Computed values

compound, symmetry, case, theory, result, measured
Ag4TeSe3S4, P1, -, DFT (PBEsol), theoretical density 5.65 g/cc, -
Pd2ThSi2, I4/mmm, -, r2SCAN meta-GGA, hyperbolic window width ΔE 0.00 eV; metric chroma (C*) 9; lightness L* 76; color coordinate a* -6; CIE 1976 colour parameter b* 6; smallest principal value of ħω_p 4.38 eV, -
PtMg, P4/mmm, -, r2SCAN meta-GGA, electrical resistivity of a square nanowire 8 nm wide at 300 K (r2SCAN) 11.0 uOhm cm, -
B4P4N4Se3, C2/m, -, r2SCAN with independent particles and HSE06's gap, IPA optical dielectric constant 4.39; V-number 15.5; variation of the optical absorption onset with polarisation 0.28 eV; theoretical maximum solar cell efficiency for a film 500 nm thick 3.2 %; absorption coefficient at 589 nm 0.00 per μm, -
ScCu2, I4/mmm, -, r2SCAN+rVV10, formation energy from the elements -0.2 eV atom⁻¹, -
ZrNF, P21/c, -, HSE06 hybrid DFT, calculated VBM–CBM gap 3.3 eV, -
BSeBr, Pnma, -, r2SCAN+rVV10, formation energy from the elements -0.3 eV atom⁻¹, -
CdI2-type palladium ditelluride, -, -, r2SCAN meta-GGA, current spin polarization (I_maj − I_min)/(I_maj + I_min) 0.0 %; lowest Drude plasma frequency in any crystal direction 5.39 eV; largest principal plasma frequency 5.89 eV; ρ0λ 13.0 10⁻¹⁶ Ω m²; best-axis ρλ product 12.5 10⁻¹⁶ Ω m²; ρλ figure of merit along the least favorable axis 14.1 10⁻¹⁶ Ω m², -
Li2PdF, R-3m, -, r2SCAN meta-GGA, electrical resistivity of a square nanowire 8 nm wide at 300 K (r2SCAN) 9.9 uOhm cm, -
molybdenum disulfide (MoS2), P63/mmc, -, HSE06+D3, net magnetization 0.0 Bohr magnetons per atom, -
anti-Ruddlesden-Popper Sr4P2O, I4/mmm, -, r2SCAN+rVV10, hydrogenic donor binding energy 5.80 meV; donor Bohr radius 37.7 Å; effective static dielectric constant seen by a point charge 32.1, -
silver iodide (AgI), Cmcm, -, r2SCAN meta-GGA, formation energy from the elements -0.3 eV atom⁻¹, "AgI (hexagonal, P63mc): formation enthalpy -14.9 kcal/mol"
Pb2Pd, Pa-3, -, DFT (PBE), theoretical density 10.77 g/cc; energy relative to the most stable decomposition products 87 meV per atom; cohesion energy 3.31 eV atom⁻¹; DOS at the Fermi level 0.55 per eV per atom, -
CdCa2P2, Cmc21, -, "r2SCAN, without spin-orbit coupling", conduction-band effective mass 0.46 m_e, -
Al2ThC2, P63/mmc, -, vdW-DF3-opt2, mean atomic volume 14 Å³ per atom, -
rubidium cadmium bromide (RbCdBr3), I4/mcm, -, r2SCAN+rVV10, mean atomic volume 32 Å³ per atom, -
TiRhH, P4/mmm, -, r2SCAN meta-GGA, mean atomic volume 11 Å³ per atom, -
TlBe2BO3F2, R32, -, r2SCAN meta-GGA, calculated Eg^dir 5.47 eV, -
SnNaSbTe3, P3m1, -, r2SCAN+rVV10, formation energy from the elements -0.4 eV atom⁻¹, -
AsTe, Fm-3m, -, PBEsol with the coupling to phonons, electronic heat capacity coefficient γel 4.50 mJ/(mol K²), -
Heusler InPd2Lu, Fm-3m, "wavelength: 633, thickness: 10", "PBEsol, from the optical spectrum", plasma frequency of the conduction electrons 6.17 eV, -
CuGaSeS, Pmm2, -, HSE06 hybrid DFT, calculated VBM–CBM gap 1.2 eV, "CuGaSeS (I-42d): optical gap 1.92 eV (temperature not clearly stated, probably 77 K, absorption)"
pyrite-type silicon diphosphide, -, -, "r2SCAN, from the optical spectrum", plasma frequency of the conduction electrons 2.80 eV, -
Ca5As3, P63/mcm, -, r2SCAN+rVV10, net magnetization 0.1 Bohr magnetons per atom, -
BaNa2Cs2Sb2, R-3m, -, HSE06 hybrid DFT, calculated VBM–CBM gap 1.4 eV, -
AcI, Fm-3m, -, r2SCAN meta-GGA, theoretical density 7.83 g/cc; energy relative to the most stable decomposition products 321 meV per atom; cohesion energy 3.31 eV atom⁻¹; DOS at the Fermi level 0.80 per eV per atom, -
Be4Cu3Ni, Im-3m, -, r2SCAN meta-GGA, hyperbolic window width ΔE 0.00 eV; metric chroma (C*) 9; lightness L* 87; color coordinate a* 6; CIE 1976 colour parameter b* 7; smallest principal value of ħω_p 8.36 eV, -
BeCuPdLi, P4/nmm, -, r2SCAN meta-GGA, intrinsic resistivity at 300 K 7 uOhm cm, -
1T-platinum disulfide, -, -, r2SCAN+rVV10, effective hole mass mh* along the direction of largest mass 0.81 m_e; splitting between the top two valence bands at the VBM 1.02 eV; smallest vertical gap to the next band up among states near the conduction band edge 0.88 eV; smallest separation ΔE_min to the next band for near-edge hole states 0.92 eV; average in-plane me* 0.34 m_e, -
Ir3Zr3Hf2H, Cmcm, -, r2SCAN meta-GGA, theoretical density 13.09 g/cc; energy relative to the most stable decomposition products 46 meV per atom; cohesion energy 6.75 eV atom⁻¹; DOS at the Fermi level 0.69 per eV per atom, -
Zn2Si2O9B2, P-4, -, HSE06 hybrid DFT, calculated VBM–CBM gap 5.5 eV, -
KSi2N3, P21/c, -, r2SCAN meta-GGA, conduction-band effective mass 0.52 m_e, -